DFT results

AlBeCuS$_{7}$Si$_{2}$ (P6$_{1}$) | r2SCAN | net magnetization 0.00 μ_B/atom
hexagonal GaN(0001)B on top of rhombohedral MoS$_{2}$(0001), fit 2 | r²SCAN+rVV10 | work per unit area to separate the interface into two free surfaces 0.661 J/m² | minimum distance across the interface d$_{min}$ 2.33 angstrom | interface dipole (ID) 0.219 eV
Ba$_{2}$ZrS$_{4}$(001) on top of BaS$_{3}$(001) | r²SCAN+rVV10 | work per unit area to separate the interface into two free surfaces 0.320 J/m² | minimum distance across the interface d$_{min}$ 3.22 angstrom | interface dipole (ID) -0.190 eV
Zr$_{3}$Te(110) on top of BeTe(110) | r²SCAN+rVV10 (remark: this method failed a lab check: work of separation) | work per unit area to separate the interface into two free surfaces 2.34 J/m²